{"compound": "MgHg2Se2S", "space_group": "No. 36", "method": "PBE", "mass per unit volume [g/cm^3]": 6.09, "signed distance to the hull of all other phases (positive above) [meV/atom]": 61, "energy of cohesion [eV per atom]": 2.26}
{"compound": "1T-Nb2CS2", "space_group": "No. 164", "method": "PBEsol with the coupling to phonons", "linear specific heat coefficient [mJ/(mol K²)]": 4.24}
{"compound": "GeI2", "space_group": "No. 166", "method": "r2SCAN+D4", "exfoliation energy per unit area [meV/Å²]": 9.8}
{"compound": "Na3AlF6", "space_group": "P21/c", "method": "r2SCAN+rVV10", "lowest optical phonon frequency ω_opt(Γ) [cm^-1]": 89, "highest Γ-point phonon frequency including LO–TO splitting [cm^-1]": 689}